Calculated properties

Formula & Case & Method & TS bond distance Si-Ge, shorter of the two bonds formed in the reaction [Å] & Distance between Si and Ge at the transition state, the longer of two bonds the reaction forms [Å] & Transition-state interatomic distance of the Si–Si bond broken in the reaction [Å] & Lower bound on the magnitude of the imaginary frequency at the transition state [cm-1] \\
\hline
unpassivated, adsorbate-free Ge(001) surface, 2×1 & reaction Si4H10(g) → Si2H5* + Si2H5* (dissociative adsorption; the two halves go to facing atoms of two dimer rows) at whichever two nearby dimer atoms give the lowest path (bare Ge and bare Ge), 2.56 nm² cell & r2SCAN+rVV10 & 2.70 & 2.70 & 2.60 & 217 \\